Calculated properties

Ca2Ru2Ge2C [C2/m, no. 12] by r²SCAN → unscreened plasma energy of free electrons 3.50 eV, least unscreened plasma energy over polarisations 1.94 eV, lowest plasmon 13.19 eV, sunlight absorbed by an opaque piece 52 %, daylight through a 10 nm film 30 %, width of hyperbolic range 0.00 eV
Sr2AgAu3Ge4 [P-4m2] by r²SCAN → unscreened plasma energy of free electrons 4.93 eV, least unscreened plasma energy over polarisations 4.23 eV, lowest plasmon 12.80 eV, plasmonic quality −ε1/ε2 at 633 nm 0.71, sunlight absorbed by an opaque piece 37 %, daylight through a 10 nm film 44 %